r²SCAN predicts that Mg2PRu2 [P4/mbm, #127] has a lattice constant a of 6.004 Å, a lattice constant c of 4.340 Å, a density of 5.981 g/cm³, a mean distance to the nearest neighbour of 2.438 Å and a shortest distance between two atoms of 2.280 Å.

PET-MAD-S 1.6 (machine-learned potential) predicts that the (100) surface of H2InPO5 [P-1] (10.4 Å film) has a surface energy of 1.05 J/m².

r²SCAN predicts that MoCu2Ru2Ni3 [Pmm2] has a density of 10.17 g/cm³, a mean distance to the nearest neighbour of 2.534 Å, a lattice constant a of 2.577 Å, a lattice constant b of 8.314 Å, a lattice constant c of 4.584 Å and a mean distance from Ru to its 12 nearest neighbours of 2.598 Å.

r²SCAN gives Mg4Ag3In [P4/mmm] a lattice constant a of 4.648 Å and a lattice constant c of 7.052 Å.

GGA-PBEsol predicts that a GaIrLaY(010) slab [Amm2, #38] (slab thickness = 10.4 Å) has a density of states within about 0.2 eV of the Fermi level of 0.828 states/eV per atom.

r2SCAN+rVV10 gives Fe substituting for Zn (next to 4 Se) in HgZn2Se2Te [P3m1] (1 in 8) a largest spin moment on one atom of 3.441 μB.

BEEF-vdW gives a HfNbPd(100) slab [P4/nmm, #129] (slab thickness = 5.1 Å) a density of states within about 0.2 eV of the Fermi level of 1.086 states/eV per atom.

r²SCAN gives a neutral Sr vacancy (16-fold site) in Sr2Pd5P2 [P4/mmm] (36-atom cell, from the pure elements) (remark: doubtful) a formation energy of 3.57 eV.

GGA-PBEsol predicts that a (10-10) thin film of Be2Re (t ≈ 11 Å, outermost Be atoms replaced with Hf) has a work function of 3.81 eV.

r2SCAN+rVV10 predicts that the point defect Li_Mo in 2H-MoTe2 (1 out of 8) (remark: doubtful: the moment doesn't fit the electron count, so bands are partly filled on this k-mesh) has a net spin moment of the cell of 3.125 μB and a largest spin moment on one atom of 0.755 μB.

HSE gives ordered InTe0.5S0.5 [Pmn21, #31] (remark: doubtful: the k-points may have missed a band edge, or a crossing of bands) a computed band gap of 1.32 eV.

BEEF-vdW gives Cl6InTl [C2, #5] an electron effective mass of 0.89 electron masses.

GGA-PBEsol predicts that Pb4STe3 [C2/m] has a volume of 31.1 Å³ per atom.

r²SCAN gives an ordered In0.25Al0.75As0.25Sb0.75(010) slab [Cm, #8] (slab thickness = 10.8 Å) an ionization energy of 5.10 eV.

WC gives HfNb2Ta2 [R-3m, #166] a volume of 18.3 Å³ per atom.

GGA-PBEsol predicts that Ag2Cu2LiZn4 [Immm, #71] has a formation energy of -0.08 eV per atom.